{"compound": "MgCd7Te8", "space_group": "F-43m", "system": "Sb on Cd's site", "method": "the study of a defect in HSE06 (in r2SCAN+rVV10's lattice)", "donor level below the CBM (HSE06) [eV]": 0.34, "deepest defect energy level above the VBM or below the CBM, whichever is closer (DFT-HSE06) [eV]": 0.34}
{"compound": "Bi4As2Se3", "space_group": "P-3m1", "system": "S on As's site", "method": "a hydrogen-like model (on r2SCAN+rVV10's band mass)", "remark": "a hydrogen-like estimate", "donor level below the CBM (HSE06) [eV]": 0.00, "deepest defect energy level above the VBM or below the CBM, whichever is closer (DFT-HSE06) [eV]": 0.00}
{"compound": "orthorhombic Y2Mo3O12", "space_group": "Pbcn, no. 60", "system": "vanadium substitutional on Y", "method": "the study of a defect in HSE06 (with r2SCAN's lattice and size correction)", "donor level below the CBM (HSE06) [eV]": 3.14, "acceptor transition level of the defect above the valence band maximum (HSE06) [eV]": 4.28, "deepest defect energy level above the VBM or below the CBM, whichever is closer (DFT-HSE06) [eV]": 2.43}
{"compound": "SrSn2O3", "space_group": "Pcca", "system": "Al on Sn's site", "method": "the study of a defect in HSE06 (with r2SCAN+rVV10's lattice and size correction)", "donor level below the CBM (HSE06) [eV]": 0.98, "deepest defect energy level above the VBM or below the CBM, whichever is closer (DFT-HSE06) [eV]": 0.98}
{"compound": "ZnBe3Te4", "space_group": "P-43m, no. 215", "system": "Sb substitutional on Zn", "method": "the study of a defect in HSE06 (with r2SCAN's lattice and size correction)", "donor level below the CBM (HSE06) [eV]": 1.14, "acceptor transition level of the defect above the valence band maximum (HSE06) [eV]": 2.05, "deepest defect energy level above the VBM or below the CBM, whichever is closer (DFT-HSE06) [eV]": 1.14}
{"compound": "In2SbAs", "space_group": "P-4m2, no. 115", "system": "interstitial H atom", "method": "a hydrogen-like model (on r2SCAN+rVV10's band mass)", "remark": "a hydrogen-like estimate", "donor level below the CBM (HSE06) [eV]": 0.00, "deepest defect energy level above the VBM or below the CBM, whichever is closer (DFT-HSE06) [eV]": 0.00}
{"compound": "B1 SrO", "system": "vanadium substitutional on Sr", "method": "the study of a defect in HSE06 (with r2SCAN's lattice and size correction)", "donor level below the CBM (HSE06) [eV]": 1.69, "deepest defect energy level above the VBM or below the CBM, whichever is closer (DFT-HSE06) [eV]": 2.29}